DFT results

Crystal	Symmetry	Case	Theory	Remark	Formation energy [eV]
Li5IrO4	C2/m	neutral Li vacancy (site 2 of 3), 30-atom cell, from the pure elements	PBEsol	doubtful	2.43
Al3Ga2PAs4	R3m	neutral aluminum-on-phosphorus antisite, supercell size: 70 atoms, reference: pure elements	WC	doubtful: it includes the strain energy of another functional's geometry	2.97
In3Cu8Ag	Cm	neutral missing indium atom (next to 1 Ag, 12 Cu and 3 In), supercell size: 36 atoms, reference: pure elements	PBEsol	-	1.21
Pt3Ca2Sb	R-3m	neutral calcium-on-antimony antisite, supercell size: 24 atoms, reference: pure elements	HSE06	doubtful: it includes the strain energy of another functional's geometry	1.75
W14TaZr	Cmmm	neutral missing tungsten atom (site 6 of 6), supercell size: 32 atoms, reference: pure elements	PBEsol	-	3.68
Cs4AsI	R-3m	neutral Cs vacancy (next to 1 As), 24-atom cell, from the pure elements	PBEsol	-	0.95
Pd3Zr3Mg2	P63/mcm	neutral magnesium-on-zirconium antisite, supercell size: 32 atoms, reference: pure elements	MACE-MPA-0 (machine-learned potential)	-	0.07
AlMo5Nb6	C2/m	neutral missing molybdenum atom (site 3 of 3), supercell size: 24 atoms, reference: pure elements	OFR2	doubtful: it includes the strain energy of another functional's geometry	2.80
Al3Mn2Si2	Cm	neutral missing aluminum atom (site 3 of 3), supercell size: 35 atoms, reference: pure elements	PBEsol	-	1.94
Ga3InAs4	Pm	neutral missing arsenic atom (site 3 of 4), supercell size: 32 atoms, reference: pure elements	LDA	doubtful: it includes the strain energy of another functional's geometry	2.73
LaGeI	P-3m1	neutral germanium self-interstitial, supercell size: 24 atoms, reference: pure elements	LDA	doubtful: it includes the strain energy of another functional's geometry	2.09
Ga6TeSe5	P3m1	neutral missing selenium atom (site 3 of 5), supercell size: 36 atoms, reference: pure elements	MACE-MPA-0+D3(BJ) (machine-learned potential)	-	2.87
Y6ScAlN8	R-3m	neutral N interstitial, 48-atom cell, from the pure elements	PBEsol	-	1.31
Hf5S6Se2Te2	Cm	neutral Te vacancy (site 1 of 2), 30-atom cell, from the pure elements	PET-OMat-S+D3(BJ) (machine-learned potential)	-	2.48
Zn2Cd4Se5Te	Cm	neutral missing zinc atom (next to 2 Se and 2 Te), supercell size: 36 atoms, reference: pure elements	MS0	doubtful: it includes the strain energy of another functional's geometry	3.03
ZnCu7	Fm-3m	neutral interstitial carbon atom, 32-atom supercell, Cu-rich conditions	LDA	doubtful: it includes the strain energy of another functional's geometry	2.56
CaP2N4	Cc	neutral missing calcium atom, supercell size: 28 atoms, reference: pure elements	LDA	doubtful: it includes the strain energy of another functional's geometry	7.81
CdMgSTe	Pmm2	neutral missing cadmium atom, supercell size: 32 atoms, reference: pure elements	vdW-DF2	-	2.31
Ga3InBa2	Fmmm	neutral missing indium atom, supercell size: 24 atoms, reference: pure elements	HSE06	doubtful: it includes the strain energy of another functional's geometry	1.57
Ba2Ga3Si	P-6m2	neutral Ga vacancy (site 1 of 3), 24-atom cell, from the pure elements	HSE06	doubtful: it includes the strain energy of another functional's geometry	1.59
AlIn6Sb7	Imm2	neutral missing indium atom (site 3 of 3), supercell size: 28 atoms, reference: pure elements	AM05	doubtful: it includes the strain energy of another functional's geometry	2.41
Ga2B3N5	Cm	neutral missing nitrogen atom (site 2 of 5), supercell size: 30 atoms, reference: pure elements	r2SCAN	-	3.03
Ni14FeMo	P4/mmm	neutral missing nickel atom (site 5 of 5), supercell size: 32 atoms, reference: pure elements	MACE-MPA-0 (machine-learned potential)	-	1.69
HfGeO4 (hafnium germanate)	P4/nbm	neutral missing oxygen atom, supercell size: 48 atoms, reference: pure elements	SOGGA11	doubtful: it includes the strain energy of another functional's geometry	3.34
Pb7S4Se3	C2/m	neutral selenium-on-lead antisite (site 4 of 4), supercell size: 42 atoms, reference: pure elements	HSE06	-	2.33
BiAg3Au4	Pmma	neutral gold-on-silver antisite (site 3 of 3), supercell size: 32 atoms, reference: pure elements	HSE06	doubtful: it includes the strain energy of another functional's geometry	0.07
GeSi2C2Sn	P63mc	neutral tin-on-germanium antisite, supercell size: 36 atoms, reference: pure elements	HSE06	doubtful: it includes the strain energy of another functional's geometry	1.64
cubic spinel Rh2CuO4	-	neutral missing rhodium atom, supercell size: 28 atoms, reference: pure elements	r2SCAN	-	1.88
Sn2HfGeO8	Immm	neutral germanium-on-tin antisite, supercell size: 24 atoms, reference: pure elements	r2SCAN	-	0.64
VMo3S5Se3	P3m1	neutral missing molybdenum atom (site 3 of 3), supercell size: 36 atoms, reference: pure elements	r2SCAN	doubtful: it includes the strain energy of another functional's geometry	5.95
Ni5CoS8	I-4m2	neutral missing sulfur atom (next to 4 Ni), supercell size: 28 atoms, reference: pure elements	HSE06	doubtful: it includes the strain energy of another functional's geometry	0.94
Fe4RhPt	F-43m	neutral Rh-on-Pt antisite, 24-atom cell, from the pure elements	vdW-DF-cx	doubtful: it includes the strain energy of another functional's geometry	0.64